{"formula": "CaNi4Ga4", "sg": "P42/nmc", "xc": "DFT (r2SCAN)", "Fermi-level DOS projected onto Ca 3d orbitals (per eV per Ca atom)": 0.35, "Fermi-level DOS projected onto Ni 3d orbitals (per eV per Ni atom)": 0.74, "Fermi-level DOS projected onto Ga 4s orbitals (per eV per Ga atom)": 0.074, "Fermi-level DOS projected onto Ga 4p orbitals (per eV per Ga atom)": 0.38}
{"formula": "orthorhombic In3Sn", "sg": "Immm", "xc": "DFT (r2SCAN)", "Fermi-level DOS projected onto In 5s orbitals (per eV per In atom)": 0.13, "Fermi-level DOS projected onto In 5p orbitals (per eV per In atom)": 0.29, "Fermi-level DOS projected onto Sn 5s orbitals (per eV per Sn atom)": 0.071, "Fermi-level DOS projected onto Sn 5p orbitals (per eV per Sn atom)": 0.46}
{"formula": "SrGaBi2", "sg": "P4/nmm", "xc": "r2SCAN+rVV10", "Fermi-level DOS projected onto Sr 4d orbitals (per eV per Sr atom)": 0.18, "Fermi-level DOS projected onto Ga 4s orbitals (per eV per Ga atom)": 0.13, "Fermi-level DOS projected onto Ga 4p orbitals (per eV per Ga atom)": 0.23, "Fermi-level DOS projected onto Bi 6s orbitals (per eV per Bi atom)": 0.034, "Fermi-level DOS projected onto Bi 6p orbitals (per eV per Bi atom)": 0.29}
{"formula": "orthorhombic Ba2UTiTe7", "sg": "Pnma", "xc": "r2SCAN+rVV10", "Fermi-level DOS projected onto Ba 5d orbitals (per eV per Ba atom)": 0.059, "Fermi-level DOS projected onto U 6d orbitals (per eV per U atom)": 0.088, "Fermi-level DOS projected onto U 5f orbitals (per eV per U atom)": 0.90, "Fermi-level DOS projected onto Ti 3d orbitals (per eV per Ti atom)": 0.83, "Fermi-level DOS projected onto Te 5s orbitals (per eV per Te atom)": 0.008, "Fermi-level DOS projected onto Te 5p orbitals (per eV per Te atom)": 0.17}
{"formula": "tetragonal Ni6CuAl", "sg": "P4/mmm", "xc": "DFT (r2SCAN)", "Fermi-level DOS projected onto Ni 3d orbitals (per eV per Ni atom)": 0.70, "Fermi-level DOS projected onto Cu 3d orbitals (per eV per Cu atom)": 0.28, "Fermi-level DOS projected onto Al 3p orbitals (per eV per Al atom)": 0.15}
{"formula": "orthorhombic Zr3AuN", "sg": "Cmcm", "xc": "DFT (r2SCAN)", "Fermi-level DOS projected onto Zr 4d orbitals (per eV per Zr atom)": 0.83, "Fermi-level DOS projected onto Au 5d orbitals (per eV per Au atom)": 0.15, "Fermi-level DOS projected onto N 2p orbitals (per eV per N atom)": 0.050}
{"formula": "orthorhombic TlUTiTe5", "sg": "Pmma", "xc": "r2SCAN+rVV10", "Fermi-level DOS projected onto Te 5p orbitals (per eV per Te atom)": 0.17}
{"formula": "tetragonal Y2PdPt2", "sg": "P4/mbm", "xc": "DFT (r2SCAN)", "Fermi-level DOS projected onto Y 4d orbitals (per eV per Y atom)": 0.47, "Fermi-level DOS projected onto Pd 4d orbitals (per eV per Pd atom)": 0.23, "Fermi-level DOS projected onto Pt 5d orbitals (per eV per Pt atom)": 0.14}